Relaxed structures from a DFT study of Mg on In's site at the P core of the 30° Shockley partial in InP (F-43m)

They can include metastable forms and reference structures, such as a clean host or a free molecule. Learned potentials proposed many of the starting structures, and made any amorphous part.

The defect in the dipole's cell (In287MgP288, charge +1), relaxed in r2SCAN:
576
Lattice="22.3452 -20.4671 0.9988 21.172 20.4671 -0.9253 0 0 16.707" pbc="T T T"
P 13.008 9.78 -0.403
P 27.515 9.78 -0.256
In 15.434 10.623 -0.28
In 29.908 10.653 -0.342
P 15.467 13.191 -0.262
P 17.898 6.387 -0.227
P 25.143 6.375 -0.191
In 20.314 7.226 -0.19
In 27.542 7.232 -0.249
P 20.287 9.781 -0.21
In 22.699 10.628 -0.204
P 22.702 13.181 -0.168
In 17.895 14.037 -0.182
In 25.109 14.038 -0.201
P 22.811 2.966 -0.102
In 25.208 3.823 -0.124
P 17.966 16.599 -0.095
P 25.132 16.584 -0.122
In 20.397 17.467 -0.068
In 15.864 0.443 0.028
In 22.941 0.413 0.034
P 13.535 -0.478 0.121
In 27.994 -2.996 0.25
In 13.542 -3.028 0.282
P 30.527 -7.241 0.397
P 32.971 -3.758 0.386
In 11.175 -6.557 0.475
In 32.946 -6.352 0.491
P 11.225 -4.05 0.484
P 8.738 -7.28 0.619
In 6.346 -2.985 0.722
In 35.415 -2.972 0.828
P 6.435 -0.464 0.912
In 4.115 0.431 0.98
P 42.942 -0.44 1.084
In 40.555 0.428 1.139
P 35.647 -0.418 1.231
P 4.432 2.98 1.25
In 6.903 3.792 1.37
P 6.929 6.367 1.431
In 35.963 3.922 1.499
P 35.979 6.458 1.547
P 9.945 -0.598 1.573
In 9.361 7.19 1.623
P 11.892 2.913 1.728
P 33.549 3.153 1.717
In 31.143 7.298 1.704
P 31.135 9.835 1.728
In 11.796 10.654 1.667
In 14.29 3.817 1.845
P 14.248 6.379 1.765
P 28.763 6.395 1.833
P 16.656 9.786 1.819
In 26.313 10.637 1.84
In 28.804 3.845 1.901
P 21.527 6.376 1.906
In 16.667 7.224 1.85
In 23.934 7.227 1.898
P 23.908 9.78 1.882
In 19.076 10.63 1.877
P 19.095 13.19 1.909
P 26.313 13.187 1.872
In 21.513 14.045 1.928
P 19.186 2.975 1.957
P 26.423 2.967 1.968
In 21.594 3.822 1.976
P 21.571 16.602 2.016
In 23.989 17.475 1.993
P 31.311 -0.455 2.076
P 24.179 -0.446 2.122
In 12.217 0.38 2.113
In 19.348 0.426 2.139
In 26.569 0.417 2.094
In 33.547 0.674 2.139
In 21.952 -16.621 2.241
P 16.951 -0.425 2.183
P 19.534 -17.482 2.28
P 22.012 -14.063 2.33
In 24.435 -13.219 2.343
In 21.998 -6.394 2.34
P 21.931 -3.838 2.264
In 17.098 -2.977 2.295
In 24.341 -2.998 2.278
In 17.218 -13.177 2.387
P 24.45 -10.657 2.372
P 17.208 -10.63 2.418
In 19.619 -9.788 2.371
In 26.872 -9.817 2.421
P 26.859 -7.253 2.39
P 19.586 -7.235 2.354
In 14.751 -6.394 2.439
P 14.706 -3.841 2.399
P 29.238 -3.843 2.369
In 9.952 -3.042 2.441
In 31.661 -2.992 2.424
In 29.28 -6.411 2.467
P 31.729 -10.695 2.564
In 12.377 -9.805 2.559
P 12.357 -7.262 2.6
P 34.165 -7.231 2.604
In 7.537 -6.407 2.714
In 36.601 -6.418 2.817
P 7.556 -3.868 2.772
Mg 7.845 0.419 2.817
P 36.661 -3.85 2.899
In 39.113 -3.019 3
P 2.976 -0.436 3.091
In 0.595 0.431 3.143
P 39.362 -0.464 3.216
In 37.003 0.415 3.293
P 8.153 2.884 3.433
P 37.117 2.98 3.549
In 10.555 3.728 3.737
P 10.597 6.317 3.73
In 34.782 7.287 3.654
In 32.344 4.007 3.811
P 32.352 6.522 3.795
In 13.005 7.21 3.835
P 13.012 9.787 3.774
In 29.927 10.666 3.829
In 27.552 7.246 3.925
P 27.528 9.796 3.919
In 15.435 10.631 3.899
P 15.461 13.199 3.919
P 15.526 2.971 3.97
P 30.019 2.984 3.981
In 17.948 3.815 4.029
P 17.889 6.374 3.951
P 25.154 6.379 3.985
In 20.306 7.222 3.988
P 20.289 9.78 3.966
In 22.702 10.636 3.972
P 22.719 13.193 4.006
In 17.888 14.036 4
In 25.13 14.06 3.971
P 22.818 2.969 4.072
In 25.213 3.827 4.05
P 17.948 16.597 4.095
P 25.196 16.614 4.053
In 20.376 17.462 4.112
P 27.736 -0.46 4.219
P 20.591 -0.438 4.213
In 15.649 0.425 4.229
In 22.981 0.418 4.204
In 30.096 0.423 4.16
P 23.137 -17.478 4.327
In 25.573 -16.633 4.337
In 20.72 -2.989 4.348
In 18.349 -16.613 4.38
P 25.636 -14.069 4.433
In 20.813 -13.204 4.423
P 23.211 -7.245 4.436
In 18.38 -6.39 4.445
P 25.567 -3.851 4.385
P 18.32 -3.838 4.375
In 27.982 -3.009 4.432
P 13.214 -0.432 4.352
P 18.398 -14.056 4.463
In 28.065 -13.225 4.505
P 28.092 -10.656 4.521
P 20.819 -10.646 4.457
In 16.008 -9.789 4.517
In 23.236 -9.804 4.456
P 15.977 -7.242 4.509
In 25.629 -6.41 4.467
In 13.464 -2.979 4.465
P 13.606 -10.646 4.612
In 30.519 -9.816 4.633
P 30.53 -7.236 4.574
P 32.984 -3.759 4.562
In 32.95 -6.353 4.667
In 11.108 -6.337 4.656
P 11.044 -3.752 4.66
P 8.734 -7.255 4.789
In 6.432 -2.947 4.907
In 35.445 -3.007 4.99
P 6.728 -0.411 4.979
In 4.312 0.414 5.139
P 42.88 -0.445 5.276
In 40.503 0.433 5.346
In 33.549 0.668 5.322
P 35.786 -0.466 5.383
P 4.457 2.979 5.415
In 6.909 3.817 5.453
P 6.933 6.383 5.599
In 35.978 3.92 5.651
P 35.983 6.456 5.727
In 9.366 7.196 5.786
In 11.797 10.658 5.843
P 11.836 2.891 5.917
P 33.571 3.13 5.855
P 14.233 6.357 5.946
In 31.139 7.305 5.905
P 31.133 9.841 5.909
In 14.263 3.788 6.032
P 28.759 6.399 6.01
In 16.656 7.211 6.026
P 16.652 9.775 5.993
In 26.31 10.629 6.015
P 19.191 2.974 6.129
P 26.419 2.967 6.146
In 21.598 3.822 6.149
In 28.799 3.849 6.055
P 21.528 6.375 6.08
In 23.935 7.225 6.071
P 23.905 9.777 6.058
In 19.073 10.623 6.052
P 19.098 13.184 6.083
P 26.301 13.177 6.053
In 21.515 14.043 6.099
In 23.99 17.481 6.146
P 31.438 -0.41 6.226
P 21.576 16.601 6.183
P 16.968 -0.435 6.275
P 24.166 -0.447 6.318
In 19.36 0.424 6.27
In 26.552 0.417 6.302
In 21.941 -16.616 6.419
In 17.099 -2.986 6.449
P 19.522 -17.479 6.461
P 22.008 -14.058 6.507
In 24.429 -13.208 6.516
P 24.45 -10.648 6.548
P 19.585 -7.235 6.538
In 21.997 -6.396 6.521
P 14.708 -3.854 6.522
P 21.929 -3.84 6.45
P 29.255 -3.829 6.543
In 24.339 -3 6.459
In 12.089 0.405 6.549
In 17.221 -13.178 6.563
P 17.208 -10.629 6.602
In 19.62 -9.789 6.551
In 26.873 -9.809 6.6
P 26.866 -7.244 6.567
In 14.757 -6.404 6.595
In 29.288 -6.4 6.643
In 31.677 -2.957 6.59
P 31.731 -10.69 6.74
In 12.376 -9.809 6.691
P 12.358 -7.266 6.682
P 34.164 -7.228 6.784
In 7.529 -6.441 6.897
In 9.923 -3.091 6.898
In 36.598 -6.412 7.003
P 7.526 -3.902 6.986
P 36.648 -3.841 7.099
In 39.095 -3.002 7.186
P 2.991 -0.426 7.186
In 7.64 0.426 7.211
In 0.606 0.435 7.27
P 39.283 -0.441 7.422
In 36.908 0.476 7.528
P 8.083 2.949 7.59
P 9.915 -0.622 7.732
P 37.102 3.018 7.737
In 34.77 7.3 7.828
In 10.549 3.726 7.938
P 10.574 6.312 7.908
P 13.008 9.78 7.95
In 32.353 3.914 7.967
P 32.365 6.457 7.964
In 12.993 7.202 8.011
In 29.909 10.649 8.009
P 15.556 2.974 8.141
P 17.897 6.386 8.127
In 27.542 7.231 8.104
P 20.287 9.781 8.144
P 27.515 9.78 8.097
In 15.434 10.623 8.073
In 22.7 10.63 8.149
P 15.467 13.191 8.092
In 25.11 14.039 8.15
P 30.001 3.003 8.152
In 17.965 3.833 8.2
In 25.208 3.823 8.229
P 25.143 6.374 8.162
In 20.313 7.226 8.164
P 22.703 13.184 8.185
In 17.894 14.037 8.171
P 25.132 16.591 8.231
In 30.184 0.467 8.285
P 22.811 2.965 8.251
P 17.964 16.599 8.259
In 20.394 17.468 8.285
P 20.54 -0.434 8.395
P 27.808 -0.444 8.381
In 15.854 0.44 8.382
In 22.941 0.413 8.386
P 23.143 -17.476 8.494
In 25.576 -16.622 8.491
In 20.702 -2.986 8.524
P 13.517 -0.48 8.477
In 18.348 -16.609 8.563
P 18.399 -14.053 8.642
P 25.635 -14.061 8.602
In 20.814 -13.203 8.603
P 20.823 -10.646 8.635
In 23.24 -9.802 8.635
P 23.219 -7.244 8.613
In 18.366 -6.386 8.622
In 25.636 -6.404 8.643
P 18.297 -3.832 8.553
P 25.579 -3.843 8.561
In 13.546 -3.032 8.634
In 27.994 -2.996 8.603
In 28.065 -13.227 8.676
P 28.091 -10.659 8.699
In 15.992 -9.786 8.694
P 15.958 -7.234 8.689
P 32.971 -3.757 8.74
P 13.579 -10.62 8.787
In 30.518 -9.818 8.81
P 30.528 -7.238 8.752
In 11.177 -6.56 8.825
In 32.946 -6.35 8.845
P 11.225 -4.048 8.829
P 8.74 -7.282 8.966
In 6.353 -3.006 9.084
In 35.415 -2.972 9.181
P 6.391 -0.447 9.239
In 4.058 0.46 9.343
P 42.937 -0.439 9.439
In 40.551 0.429 9.494
P 35.647 -0.418 9.584
P 4.409 2.997 9.6
In 6.866 3.82 9.664
P 6.922 6.381 9.783
In 35.963 3.922 9.852
P 35.979 6.458 9.899
P 9.97 -0.638 9.976
In 9.361 7.189 9.972
In 11.795 10.652 10.02
P 11.891 2.917 10.07
P 33.549 3.153 10.07
P 14.245 6.378 10.118
In 31.144 7.296 10.056
P 31.136 9.833 10.079
In 14.299 3.818 10.197
P 28.763 6.394 10.186
In 16.667 7.223 10.204
P 16.654 9.785 10.173
P 23.906 9.779 10.236
In 19.075 10.629 10.23
In 26.312 10.632 10.193
P 26.308 13.183 10.225
P 19.186 2.974 10.309
P 26.423 2.967 10.321
In 21.594 3.821 10.329
In 28.804 3.844 10.254
P 21.526 6.375 10.26
In 23.934 7.226 10.252
P 19.094 13.189 10.263
In 21.511 14.043 10.282
In 23.984 17.468 10.346
P 31.311 -0.455 10.43
In 26.57 0.416 10.447
P 21.567 16.601 10.37
P 16.951 -0.428 10.532
P 24.18 -0.446 10.474
In 12.241 0.405 10.484
In 19.349 0.425 10.489
In 33.547 0.675 10.493
P 19.531 -17.482 10.634
In 21.949 -16.619 10.593
P 21.931 -3.839 10.617
In 17.103 -2.98 10.646
In 24.341 -2.998 10.631
P 22.009 -14.061 10.684
In 17.219 -13.178 10.74
In 24.431 -13.216 10.696
P 24.448 -10.654 10.727
In 19.619 -9.789 10.724
P 26.858 -7.25 10.745
P 19.587 -7.235 10.706
In 21.998 -6.395 10.693
P 14.712 -3.847 10.748
P 29.238 -3.843 10.723
P 17.208 -10.63 10.771
In 26.87 -9.814 10.778
In 14.755 -6.4 10.79
In 29.28 -6.41 10.821
In 9.963 -3.103 10.815
In 31.661 -2.992 10.778
P 31.728 -10.696 10.919
In 12.379 -9.811 10.909
P 12.361 -7.268 10.948
P 34.164 -7.232 10.958
In 7.537 -6.434 11.065
P 7.561 -3.888 11.124
In 36.599 -6.42 11.171
In 7.821 0.424 11.164
P 36.66 -3.851 11.253
In 39.111 -3.019 11.354
P 2.962 -0.44 11.45
In 0.578 0.433 11.502
P 39.359 -0.464 11.571
In 37 0.416 11.647
P 8.136 2.924 11.742
P 37.116 2.98 11.903
In 34.782 7.285 12.007
In 10.595 3.712 12.104
P 10.585 6.3 12.084
P 32.351 6.522 12.149
P 13.007 9.778 12.128
In 32.344 4.007 12.164
In 13 7.2 12.19
In 29.928 10.659 12.182
P 15.529 2.968 12.323
P 30.019 2.984 12.335
P 17.889 6.373 12.305
P 25.154 6.379 12.338
In 20.306 7.222 12.341
In 27.551 7.244 12.278
P 20.288 9.78 12.32
P 27.527 9.794 12.272
In 15.431 10.626 12.252
In 22.701 10.634 12.327
P 15.458 13.195 12.272
In 25.129 14.054 12.328
P 22.818 2.968 12.425
In 17.951 3.815 12.382
In 25.213 3.826 12.404
P 22.718 13.192 12.36
In 17.886 14.034 12.354
P 17.946 16.595 12.448
P 25.193 16.612 12.407
In 30.095 0.423 12.513
In 20.372 17.46 12.468
P 27.735 -0.46 12.573
P 20.592 -0.438 12.564
In 15.663 0.423 12.583
In 22.982 0.418 12.556
P 23.132 -17.477 12.682
In 18.348 -16.612 12.735
In 25.562 -16.622 12.696
P 25.566 -3.851 12.739
P 18.321 -3.839 12.729
In 20.721 -2.99 12.701
P 13.23 -0.44 12.705
P 18.397 -14.055 12.817
P 25.631 -14.063 12.789
In 20.811 -13.203 12.779
P 20.817 -10.646 12.812
In 23.234 -9.804 12.812
P 23.21 -7.245 12.79
In 18.381 -6.391 12.798
In 25.628 -6.41 12.822
In 13.478 -2.989 12.816
In 27.981 -3.008 12.786
In 28.06 -13.225 12.864
P 28.091 -10.658 12.877
In 16.008 -9.79 12.871
P 15.978 -7.243 12.863
P 30.529 -7.238 12.928
P 32.984 -3.76 12.916
P 13.606 -10.647 12.966
In 30.518 -9.818 12.989
In 11.117 -6.36 13.011
In 32.95 -6.355 13.021
P 11.064 -3.777 13.02
P 8.737 -7.263 13.143
In 6.441 -2.998 13.257
In 35.444 -3.008 13.344
P 6.733 -0.443 13.35
In 4.292 0.416 13.489
P 42.873 -0.447 13.634
P 35.785 -0.467 13.737
In 40.497 0.433 13.701
In 33.548 0.668 13.676
P 4.45 2.973 13.767
In 6.896 3.796 13.841
P 6.936 6.365 13.947
In 35.977 3.92 14.006
P 35.982 6.457 14.082
In 9.367 7.187 14.147
P 33.571 3.13 14.209
In 11.795 10.653 14.198
P 11.846 2.88 14.279
P 14.232 6.355 14.3
In 31.139 7.305 14.259
P 16.651 9.775 14.347
P 31.133 9.841 14.266
In 14.271 3.787 14.388
In 28.798 3.849 14.408
P 21.528 6.375 14.434
P 28.759 6.398 14.364
In 16.656 7.211 14.38
In 23.935 7.224 14.424
P 23.904 9.776 14.411
In 19.072 10.622 14.406
In 26.31 10.626 14.368
P 19.097 13.183 14.436
P 26.302 13.175 14.407
P 19.192 2.975 14.483
P 26.419 2.967 14.5
In 21.599 3.822 14.503
In 21.514 14.042 14.454
P 21.575 16.599 14.535
In 23.991 17.477 14.507
P 16.977 -0.436 14.629
P 31.437 -0.411 14.58
In 19.366 0.425 14.623
P 24.165 -0.447 14.672
In 26.551 0.417 14.655
P 19.521 -17.479 14.815
In 21.941 -16.616 14.778
P 21.929 -3.839 14.805
In 17.101 -2.986 14.804
In 24.338 -2.999 14.813
P 22.006 -14.058 14.862
In 17.22 -13.177 14.918
In 24.427 -13.209 14.877
P 24.449 -10.648 14.903
In 19.618 -9.788 14.906
P 19.584 -7.234 14.893
P 26.865 -7.246 14.921
In 14.759 -6.406 14.95
In 21.996 -6.395 14.876
P 14.712 -3.856 14.879
P 29.254 -3.83 14.897
In 31.676 -2.957 14.944
In 12.102 0.387 14.897
P 17.207 -10.629 14.957
In 12.377 -9.814 15.047
In 26.873 -9.812 14.958
P 12.362 -7.273 15.042
In 29.287 -6.4 14.997
P 31.73 -10.699 15.094
P 34.163 -7.232 15.137
In 9.935 -3.106 15.248
In 7.532 -6.449 15.253
P 7.534 -3.912 15.343
In 36.596 -6.414 15.357
P 36.647 -3.843 15.452
In 39.094 -3.003 15.54
P 2.994 -0.431 15.539
In 0.611 0.434 15.622
In 7.668 0.416 15.609
P 39.281 -0.442 15.778
In 36.907 0.476 15.883
P 9.946 -0.64 16.043
P 8.093 2.944 15.956
P 37.101 3.018 16.091
In 34.77 7.3 16.184
In 10.561 3.719 16.306
In 32.352 3.914 16.321
P 10.577 6.308 16.265
P 32.364 6.457 16.319
In 12.993 7.202 16.367
P 15.558 2.977 16.498
P 30.001 3.003 16.505
In 30.184 0.467 16.639
In 17.966 3.835 16.554
P 27.807 -0.443 16.734
P 23.148 -17.478 16.849
P 20.54 -0.433 16.751
In 18.347 -16.609 16.918
In 25.585 -16.632 16.867
P 18.296 -3.83 16.91
P 25.579 -3.843 16.914
In 20.701 -2.985 16.879
P 18.399 -14.053 16.996
P 25.639 -14.069 16.956
In 20.813 -13.203 16.958
In 28.072 -13.243 17.036
P 20.823 -10.646 16.989
In 15.991 -9.784 17.05
In 23.239 -9.802 16.991
P 15.957 -7.232 17.046
P 23.218 -7.243 16.967
In 18.365 -6.385 16.977
In 25.635 -6.404 16.997
P 28.094 -10.67 17.05
P 13.578 -10.619 17.145
In 30.518 -9.821 17.163
